Computed values

r2SCAN gives Ag2TeO5 [No. 9] (at a temperature of 300 K) a median free path (heat carriers) of 4.2 nm, a median speed (heat carriers) of 1.9 km/s and a median lifetime (heat carriers) of 2.8 ps.
HSE06 + spin-orbit coupling predicts that holes in Li6O(PO4)Cl [F-43m] (remark: The holes are so heavy that they may hop rather than move in bands, which the calculation assumes) has a Seebeck coefficient at 900 K (doping 1e+18 per cm³) of 971 μV/K, a Seebeck coefficient at 900 K (doping 1e+19 per cm³) of 773 μV/K, a Seebeck coefficient at 900 K (doping 1e+20 per cm³) of 574 μV/K and a Seebeck coefficient at 900 K (doping 1e+21 per cm³) of 377 μV/K.
r2SCAN predicts that ScZr9O20 [No. 1] has a nearest neighbours (Zr–O) of 2.05 Å and a nearest neighbours (Sc–O) of 2.07 Å.
r2SCAN gives LiBeAs [No. 129] an isochoric specific heat at 298 K of 0.697 J/(g K).